Computed values

TPSS gives Al(Rh) in NbRh3 in Pm-3m, no. 221 (16.7% Al doping) an average DOS within approximately ±0.4 eV of the Fermi level of 0.666 states/eV per atom.

HISS gives Te(Sn)⁰ (site 1 of 2) in PbSn2HgTe4 in P2/m, no. 10 (32-site supercell) an average DOS within approximately ±0.4 eV of the Fermi level of 0.234 states/eV per atom.

hybrid DFT (HSE06) predicts that V(Co)⁰ (10-fold site) in CaCo6Sb4 in P-6m2, no. 187 (33-site supercell) has an average DOS within approximately ±0.4 eV of the Fermi level of 0.192 states/eV per atom, a spin polarisation near the Fermi level of 52.71 %, a M_tot per cell of 27 μB and a maximum atom-resolved spin moment of 1.901 μB.

DFT-PBEsol gives Ti3GaO6 in R3, no. 146 (remark: doubtful: two programs disagree under PBEsol) an average DOS within approximately ±0.4 eV of the Fermi level of 0.523 states/eV per atom, a spin polarisation near the Fermi level of 27.84 % and a maximum atom-resolved spin moment of 0.593 μB.

DFT (r2SCAN) predicts that V(Al)⁰ (site 5 of 5) in In3Al5N7P in P3m1, no. 156 (48-site supercell) has an average DOS within approximately ±0.4 eV of the Fermi level of 0.082 states/eV per atom.

SOGGA gives Zr(i)⁰ in ZrPS in C2/m, no. 12 (30-site supercell) an average DOS within approximately ±0.4 eV of the Fermi level of 0.234 states/eV per atom.

hybrid DFT (HSE06) predicts that V(Cu)⁰ (site 5 of 5) in Pt2NiAgCu8 in P2/m, no. 10 (24-site supercell) has an average DOS within approximately ±0.4 eV of the Fermi level of 0.279 states/eV per atom.

DFT (r2SCAN) predicts that PtAuAl2 in P21/c has an average DOS within approximately ±0.4 eV of the Fermi level of 0.217 states/eV per atom.